Relaxed structures from a DFT study of these cases:
- an antiparallel bilayer of CaI2 in AbC AcB stacking; sites lettered from the bottom, anions in capitals
- an antiparallel bilayer of CaI2 midway between AbC AcB and AbC BaC stacking; sites lettered from the bottom, anions in capitals
- an antiparallel bilayer of CaI2 in AbC CbA stacking; sites lettered from the bottom, anions in capitals
- an antiparallel bilayer of CaI2 sliding from AbC AcB to AbC BaC stacking; sites lettered from the bottom, anions in capitals
- an antiparallel bilayer of CaI2 with its upper layer shifted 1/6 of the cell's long diagonal from AbC CbA stacking; sites lettered from the bottom, anions in capitals
- an antiparallel bilayer of CaI2 with its upper layer shifted 5/12 of the cell's long diagonal from AbC CbA stacking; sites lettered from the bottom, anions in capitals

They can include metastable forms, forms that only their symmetry keeps from distorting, and reference structures, such as a clean host or a free molecule. Many lattices were held, and may come from another functional.

A free-standing sheet (1 Ca and 2 I atoms), relaxed in r2SCAN+rVV10 with the lattice free:
3
Lattice="3.8782 -2.2391 0 3.8782 2.2391 0 0 0 18" pbc="T T F"
I 0 0 7.222
Ca 2.585 0 9
I 5.171 0 10.778

A free-standing sheet (2 Ca and 4 I atoms), relaxed in r2SCAN+rVV10:
6
Lattice="3.8782 -2.2391 0 3.8782 2.2391 0 0 0 25" pbc="T T F"
I 0 0 6.822
Ca 2.585 0 8.599
I 5.171 0 10.377
I 5.171 0 14.623
Ca 2.585 0 16.401
I 0 0 18.178

A free-standing sheet (2 Ca and 4 I atoms), relaxed in r2SCAN+rVV10 with the layers' lateral shift held:
6
Lattice="3.8782 -2.2391 0 3.8782 2.2391 0 0 0 25" pbc="T T F"
I 0.007 0 6.973
Ca 2.588 0 8.751
I 5.162 0 10.528
I 6.473 0 14.472
Ca 3.876 0 16.249
I 1.286 0 18.027

A free-standing sheet (2 Ca and 4 I atoms), relaxed in r2SCAN+rVV10:
6
Lattice="3.8782 -2.2391 0 3.8782 2.2391 0 0 0 25" pbc="T T F"
I 0 0 7.205
Ca 2.585 0 8.982
I 5.171 0 10.759
I 0 0 14.241
Ca 5.171 0 16.018
I 2.585 0 17.795

A free-standing sheet (2 Ca and 4 I atoms), relaxed in r2SCAN+rVV10 with the layers' lateral shift held:
6
Lattice="3.8782 -2.2391 0 3.8782 2.2391 0 0 0 25" pbc="T T F"
I 7.753 0 7.164
Ca 2.584 0 8.941
I 5.176 0 10.718
I 0.642 0 14.282
Ca 5.819 0 16.059
I 3.235 0 17.836

A free-standing sheet (2 Ca and 4 I atoms), relaxed in r2SCAN+rVV10 with the layers' lateral shift held:
6
Lattice="3.8782 -2.2391 0 3.8782 2.2391 0 0 0 25" pbc="T T F"
I 0 0 7.134
Ca 2.585 0 8.91
I 5.172 0 10.688
I 1.293 0 14.312
Ca 6.464 0 16.09
I 3.878 0 17.866

A free-standing sheet (1 Ca and 2 I atoms), relaxed in r2SCAN+rVV10:
3
Lattice="3.8782 -2.2391 0 3.8782 2.2391 0 0 0 25" pbc="T T F"
I 0 0 10.722
Ca 2.586 0 12.5
I 5.171 0 14.278

A free-standing sheet (1 Ca and 2 I atoms), relaxed in r2SCAN+rVV10:
3
Lattice="3.8511 -2.2391 0 3.8511 2.2391 0 0 0 18" pbc="T T F"
I 7.698 0 7.214
Ca 2.567 0 9
I 5.139 0 10.786

A free-standing sheet (1 Ca and 2 I atoms), relaxed in r2SCAN+rVV10:
3
Lattice="3.9054 -2.2391 0 3.9054 2.2391 0 0 0 18" pbc="T T F"
I 0.004 0 7.229
Ca 2.604 0 9
I 5.203 0 10.771

A free-standing sheet (1 Ca and 2 I atoms), relaxed in rev-vdW-DF2 with the lattice free:
3
Lattice="3.8627 -2.2301 0 3.8627 2.2301 0 0 0 18" pbc="T T F"
I 0 0 7.219
Ca 2.575 0 9
I 5.15 0 10.781

A free-standing sheet (2 Ca and 4 I atoms), relaxed in rev-vdW-DF2:
6
Lattice="3.8627 -2.2301 0 3.8627 2.2301 0 0 0 25" pbc="T T F"
I 0 0 6.856
Ca 2.575 0 8.636
I 5.15 0 10.418
I 5.15 0 14.582
Ca 2.575 0 16.364
I 0 0 18.144

A free-standing sheet (2 Ca and 4 I atoms), relaxed in rev-vdW-DF2 with the layers' lateral shift held:
6
Lattice="3.8627 -2.2301 0 3.8627 2.2301 0 0 0 25" pbc="T T F"
I 0.007 0 6.996
Ca 2.578 0 8.776
I 5.14 0 10.558
I 6.447 0 14.442
Ca 3.86 0 16.224
I 1.281 0 18.004

A free-standing sheet (2 Ca and 4 I atoms), relaxed in rev-vdW-DF2:
6
Lattice="3.8627 -2.2301 0 3.8627 2.2301 0 0 0 25" pbc="T T F"
I 0 0 7.222
Ca 2.575 0 9.002
I 5.15 0 10.783
I 0 0 14.217
Ca 5.15 0 15.998
I 2.575 0 17.778

A free-standing sheet (2 Ca and 4 I atoms), relaxed in rev-vdW-DF2 with the layers' lateral shift held:
6
Lattice="3.8627 -2.2301 0 3.8627 2.2301 0 0 0 25" pbc="T T F"
I 7.721 0 7.184
Ca 2.574 0 8.964
I 5.155 0 10.745
I 0.639 0 14.255
Ca 5.795 0 16.036
I 3.222 0 17.816

A free-standing sheet (2 Ca and 4 I atoms), relaxed in rev-vdW-DF2 with the layers' lateral shift held:
6
Lattice="3.8627 -2.2301 0 3.8627 2.2301 0 0 0 25" pbc="T T F"
I 0 0 7.15
Ca 2.575 0 8.93
I 5.151 0 10.712
I 1.288 0 14.288
Ca 6.438 0 16.07
I 3.862 0 17.85

A free-standing sheet (1 Ca and 2 I atoms), relaxed in rev-vdW-DF2:
3
Lattice="3.8627 -2.2301 0 3.8627 2.2301 0 0 0 25" pbc="T T F"
I 0 0 10.719
Ca 2.575 0 12.5
I 5.15 0 14.281

A free-standing sheet (1 Ca and 2 I atoms), relaxed in rev-vdW-DF2:
3
Lattice="3.8356 -2.2301 0 3.8356 2.2301 0 0 0 18" pbc="T T F"
I 7.667 0 7.212
Ca 2.557 0 9
I 5.119 0 10.788

A free-standing sheet (1 Ca and 2 I atoms), relaxed in rev-vdW-DF2:
3
Lattice="3.8897 -2.2301 0 3.8897 2.2301 0 0 0 18" pbc="T T F"
I 0.004 0 7.226
Ca 2.593 0 9
I 5.182 0 10.774

A free-standing sheet (1 Ca and 2 I atoms), relaxed in optB86b-vdW with the lattice free:
3
Lattice="3.8509 -2.2233 0 3.8509 2.2233 0 0 0 18" pbc="T T F"
I 0 0 7.214
Ca 2.567 0 9
I 5.135 0 10.786

A free-standing sheet (2 Ca and 4 I atoms), relaxed in optB86b-vdW:
6
Lattice="3.8509 -2.2233 0 3.8509 2.2233 0 0 0 25" pbc="T T F"
I 0 0 6.856
Ca 2.567 0 8.642
I 5.135 0 10.428
I 5.135 0 14.572
Ca 2.567 0 16.358
I 0 0 18.144

A free-standing sheet (2 Ca and 4 I atoms), relaxed in optB86b-vdW with the layers' lateral shift held:
6
Lattice="3.8509 -2.2233 0 3.8509 2.2233 0 0 0 25" pbc="T T F"
I 0.008 0 6.995
Ca 2.57 0 8.78
I 5.124 0 10.566
I 6.429 0 14.434
Ca 3.848 0 16.22
I 1.276 0 18.005

A free-standing sheet (2 Ca and 4 I atoms), relaxed in optB86b-vdW:
6
Lattice="3.8509 -2.2233 0 3.8509 2.2233 0 0 0 25" pbc="T T F"
I 0 0 7.215
Ca 2.567 0 8.999
I 5.135 0 10.785
I 0 0 14.215
Ca 5.135 0 16.001
I 2.567 0 17.785

A free-standing sheet (2 Ca and 4 I atoms), relaxed in optB86b-vdW with the layers' lateral shift held:
6
Lattice="3.8509 -2.2233 0 3.8509 2.2233 0 0 0 25" pbc="T T F"
I 7.698 0 7.177
Ca 2.566 0 8.962
I 5.14 0 10.748
I 0.637 0 14.252
Ca 5.778 0 16.038
I 3.213 0 17.823

A free-standing sheet (2 Ca and 4 I atoms), relaxed in optB86b-vdW with the layers' lateral shift held:
6
Lattice="3.8509 -2.2233 0 3.8509 2.2233 0 0 0 25" pbc="T T F"
I 0 0 7.145
Ca 2.567 0 8.931
I 5.135 0 10.717
I 1.284 0 14.283
Ca 6.418 0 16.069
I 3.851 0 17.855

A free-standing sheet (1 Ca and 2 I atoms), relaxed in optB86b-vdW:
3
Lattice="3.8509 -2.2233 0 3.8509 2.2233 0 0 0 25" pbc="T T F"
I 0 0 10.714
Ca 2.567 0 12.5
I 5.135 0 14.286

A free-standing sheet (1 Ca and 2 I atoms), relaxed in optB86b-vdW:
3
Lattice="3.824 -2.2233 0 3.824 2.2233 0 0 0 18" pbc="T T F"
I 7.643 0 7.207
Ca 2.549 0 9
I 5.103 0 10.793

A free-standing sheet (1 Ca and 2 I atoms), relaxed in optB86b-vdW:
3
Lattice="3.8779 -2.2233 0 3.8779 2.2233 0 0 0 18" pbc="T T F"
I 0.004 0 7.222
Ca 2.585 0 9
I 5.166 0 10.778

A free-standing sheet (1 Ca and 2 I atoms), relaxed in LDA with the lattice free:
3
Lattice="3.7663 -2.1744 0 3.7663 2.1744 0 0 0 18" pbc="T T F"
I 0 0 7.241
Ca 2.511 0 9
I 5.022 0 10.759

A free-standing sheet (2 Ca and 4 I atoms), relaxed in LDA:
6
Lattice="3.7663 -2.1744 0 3.7663 2.1744 0 0 0 25" pbc="T T F"
I 0 0 6.955
Ca 2.511 0 8.714
I 5.022 0 10.476
I 5.022 0 14.524
Ca 2.511 0 16.286
I 0 0 18.045

A free-standing sheet (2 Ca and 4 I atoms), relaxed in LDA with the layers' lateral shift held:
6
Lattice="3.7663 -2.1744 0 3.7663 2.1744 0 0 0 25" pbc="T T F"
I 0.004 0 7.093
Ca 2.512 0 8.852
I 5.016 0 10.614
I 6.283 0 14.386
Ca 3.765 0 16.148
I 1.251 0 17.907

A free-standing sheet (2 Ca and 4 I atoms), relaxed in LDA:
6
Lattice="3.7663 -2.1744 0 3.7663 2.1744 0 0 0 25" pbc="T T F"
I 0 0 7.339
Ca 2.511 0 9.098
I 5.022 0 10.861
I 0 0 14.139
Ca 5.022 0 15.902
I 2.511 0 17.661

A free-standing sheet (2 Ca and 4 I atoms), relaxed in LDA with the layers' lateral shift held:
6
Lattice="3.7663 -2.1744 0 3.7663 2.1744 0 0 0 25" pbc="T T F"
I 7.529 0 7.296
Ca 2.51 0 9.054
I 5.026 0 10.817
I 0.624 0 14.183
Ca 5.65 0 15.946
I 3.141 0 17.704

A free-standing sheet (2 Ca and 4 I atoms), relaxed in LDA with the layers' lateral shift held:
6
Lattice="3.7663 -2.1744 0 3.7663 2.1744 0 0 0 25" pbc="T T F"
I 0 0 7.262
Ca 2.511 0 9.021
I 5.022 0 10.783
I 1.256 0 14.217
Ca 6.277 0 15.979
I 3.766 0 17.738

A free-standing sheet (1 Ca and 2 I atoms), relaxed in LDA:
3
Lattice="3.7663 -2.1744 0 3.7663 2.1744 0 0 0 25" pbc="T T F"
I 0 0 10.741
Ca 2.511 0 12.5
I 5.022 0 14.259

A free-standing sheet (1 Ca and 2 I atoms), relaxed in LDA:
3
Lattice="3.7399 -2.1744 0 3.7399 2.1744 0 0 0 18" pbc="T T F"
I 7.475 0 7.233
Ca 2.493 0 9
I 4.991 0 10.767

A free-standing sheet (1 Ca and 2 I atoms), relaxed in LDA:
3
Lattice="3.7926 -2.1744 0 3.7926 2.1744 0 0 0 18" pbc="T T F"
I 0.005 0 7.248
Ca 2.528 0 9
I 5.052 0 10.752

A free-standing sheet (2 Ca and 4 I atoms), relaxed in r2SCAN+rVV10 with the layers' lateral shift held:
6
Lattice="3.8782 -2.2391 0 3.8782 2.2391 0 0 0 25" pbc="T T F"
I 3.878 2.232 7.066
Ca 2.585 -0.003 8.844
I 5.171 0.01 10.621
I 1.293 0.55 14.379
Ca 6.464 0.562 16.156
I 3.878 0.567 17.934
